formula, system, method, remark, ⁷¹Ga NMR quadrupolar coupling parameter C_Q [MHz]
a-InGaZnO (In:Ga:Zn = 2:3:1), "Ga atom (bonded to 4 O at 1.80 to 1.92 Å) (the lower in coupling of 2 such), defect-free quenched configuration #3", LAK on r2SCAN geometries, such values missed their lab check; a learned potential made the glass, 19.0
a-In-Ga-O (cation ratio In:Ga = 1:5), "Ga atom (bonded to 4 O at 1.82 to 1.90 Å) (the lower in coupling of 2 such), defect-free quenched configuration #7", r2SCAN with semicore states, such values missed their lab check; a learned potential made the glass, 23.6